DFT results

## B diffusion along the Σ5(210)[001] STGB in fcc Cu
r²SCAN results
remark: this method missed its lab check
segregation energy from the energetically most favorable site in bulk copper (negative if exothermic): -1.61 eV